Simulation summary

Within r2SCAN, intermetallic SrZn$_2$ in I4/mmm, #139 is found to have a density of 4.91 g/cm³, an energy above competing phases of 20 meV/atom, a cohesive energy of 1.81 eV/atom and a states at Fermi level of 0.40 per eV per atom.

BLaO$_5$Zr in C2/c, #15 was studied in PBE, where its volume equals 12.5 Å³ per atom.

cesium bismuth gallium bromide (Cs$_2$BiGaBr$_6$) in Fm$\bar{3}$m, #225 was studied in r2SCAN, where its volume equals 38.5 Å³ per atom.

Within r²SCANh, vanadium technetium fluoride (VTcF$_6$) in R$\bar{3}$, #148 is found to have a largest atomic moment of 2.14 μB and a magnetisation of 0.00 T.

Within r2SCAN, sodium barium aluminum telluride (NaBaAlTe$_3$) in Cmcm, #63 (no spin) is found to have a density of 4.61 g/cm³ and a cohesive energy of 3.49 eV/atom.

Within r2SCAN, the yttrium thallium nitride Y2TlN in P6_3/mmc, No. 194 is found to have a formation energy of -1.16 eV per atom.

Experimentally, PbSO4 (Pnma) has a cohesive energy of 2390.4 kJ/mol (298 K). Experimentally, PbSO4 (anglesite, Pnma) has a density of 6.38 g/cm³ (specific gravity). lead(II) sulfate in P$\bar{3}$m1, #164 was studied in PBE, where its density equals 5.13 g/cm³ and its cohesive energy equals 4.42 eV/atom.

Within PBE, intermetallic Sc$_3$Ti$_2$Ga$_3$ in P6$_3$/mcm, #193 is found to have a largest atomic moment of 0.41 μB, a magnetisation of 0.00 T, a size of the spin polarisation at Fermi level of 0.0 % and a lead of parallel spins over the best other order of -5 meV per magnetic atom.